## TaFe2Al (P4/mmm)
GGA-PBEsol results
remark: without LO-TO splitting
highest zone-center phonon: 385 cm⁻¹

## TlCdSbBr6 (P312)
r2SCAN meta-GGA results
remark: without LO-TO splitting
highest zone-center phonon: 165 cm⁻¹

## WCo2Ni (P4/mmm)
GGA-PBEsol results
remark: without LO-TO splitting
highest zone-center phonon: 258 cm⁻¹

## CuCoSnSe4 (Imma)
GGA-PBEsol results
remark: without LO-TO splitting
highest zone-center phonon: 282 cm⁻¹

## Sc2InTe (R-3m)
HSE06 hybrid DFT results
remark: without LO-TO splitting
highest zone-center phonon: 241 cm⁻¹

## TiCrNb16 (C2/m)
MACE-MPA-0 (machine-learned potential) results
remark: without LO-TO splitting
highest zone-center phonon: 197 cm⁻¹

## V2FeIr3 (Cmmm)
PET-OMat-S (machine-learned potential) results
remark: without LO-TO splitting
highest zone-center phonon: 250 cm⁻¹

## CdZn3S2Se2 (Pmm2)
GGA-PBEsol results
remark: without LO-TO splitting
highest zone-center phonon: 306 cm⁻¹

## Pt4In3Al (I4/mmm)
GGA-PBEsol results
remark: without LO-TO splitting
highest zone-center phonon: 238 cm⁻¹

## MnFe3Pd (I4mm)
PET-OMat-S (machine-learned potential) results
remark: without LO-TO splitting
highest zone-center phonon: 263 cm⁻¹

## AuHg2GaS4 (I-42m)
PET-MAD-S 1.6 (machine-learned potential) results
remark: without LO-TO splitting
highest zone-center phonon: 322 cm⁻¹

## La6GdSe8 (Fm-3m)
PET-OMat-S (machine-learned potential) results
remark: without LO-TO splitting
highest zone-center phonon: 176 cm⁻¹

## C2F6Hg2O6S2 (P-1), external pressure of 1.5 GPa
HSE06+D3(BJ) results
remark: without LO-TO splitting
highest zone-center phonon: 1309 cm⁻¹

## In3Bi6SbAs2 (C2/m)
PET-MAD-S 1.6 (machine-learned potential) results
remark: without LO-TO splitting
highest zone-center phonon: 128 cm⁻¹

## Ba6TiO8 (Fm-3m)
rigid-ion Morse (force field) results
remark: without LO-TO splitting
highest zone-center phonon: 573 cm⁻¹

## TiMoN2 (R-3m)
MACE-MPA-0 (machine-learned potential) results
remark: without LO-TO splitting
highest zone-center phonon: 454 cm⁻¹

## WMoCo2 (P4/mmm)
SevenNet-l3i5 (machine-learned potential) results
remark: without LO-TO splitting
highest zone-center phonon: 246 cm⁻¹

## Cu3NiAl6 (Amm2)
PET-OMat-S (machine-learned potential) results
remark: without LO-TO splitting
highest zone-center phonon: 342 cm⁻¹

## TiNAt (Pmmn)
rev-vdW-DF2 results
remark: without LO-TO splitting
highest zone-center phonon: 593 cm⁻¹

## MgCu8 (I4/mmm)
PET-OMAD-S (machine-learned potential) results
remark: without LO-TO splitting
highest zone-center phonon: 315 cm⁻¹

## Cu3Ag (Pmmn)
MACE-MPA-0 (machine-learned potential) results
remark: without LO-TO splitting
highest zone-center phonon: 206 cm⁻¹

## Ag2SbOF5 (Imm2)
GGA-PBEsol results
remark: without LO-TO splitting
highest zone-center phonon: 728 cm⁻¹

## Na2ScFeO4 (P2/m)
MACE-MPA-0 (machine-learned potential) results
remark: without LO-TO splitting
highest zone-center phonon: 534 cm⁻¹

## Li2Y2SiS6 (Cc)
SevenNet-0 (machine-learned potential) results
remark: without LO-TO splitting
highest zone-center phonon: 506 cm⁻¹

## LiBaSrO6At (F-43m)
GGA-PBEsol results
remark: without LO-TO splitting
highest zone-center phonon: 670 cm⁻¹

## YTaGa (P4/nmm)
HSE06 hybrid DFT results
remark: without LO-TO splitting
highest zone-center phonon: 207 cm⁻¹

## Pb5HgSeTe5 (P3m1)
PET-OMAD-S (machine-learned potential) results
remark: without LO-TO splitting
highest zone-center phonon: 121 cm⁻¹

## Nb2PtSi2 (Immm)
PET-OMat-S (machine-learned potential) results
remark: without LO-TO splitting
highest zone-center phonon: 500 cm⁻¹

## C28H26Ge2 (P-1)
rVV10 results
remark: without LO-TO splitting
highest zone-center phonon: 3147 cm⁻¹

## In5GaSb3As3 (Cm)
MACE-MPA-0 (machine-learned potential) results
remark: without LO-TO splitting
highest zone-center phonon: 204 cm⁻¹

## Pt5InAl4 (P4/mmm)
GGA-PBEsol results
remark: without LO-TO splitting
highest zone-center phonon: 356 cm⁻¹

## MgNbVO6 (Cm)
PET-OMat-S (machine-learned potential) results
remark: without LO-TO splitting
highest zone-center phonon: 875 cm⁻¹